Simulation summary

Task: estimate the HSE06-D3(BJ)//r²SCAN+rVV10 with a CCSD(T) cluster correction result for the etch step (*O)SiCl3 + HCl(g) + H2O(g) → *OH + H2O(g) + SiCl4(g) (HCl breaking the last Si-O back bond, with H2O as the proton's relay; once the site has reacted with 1 HCl) on α-quartz SiO2(0001) with 9.7 geminal silanols per nm² (1.44 nm² cell) (remark: r2SCAN+rVV10 missed its lab check on barriers).
Answer: transition-state energy (relative to the separated reactants) 0.57 eV, reverse barrier (from an intermediate) 1.89 eV and overall barrier (largest rise from any state to a later one, desorption included) 1.50 eV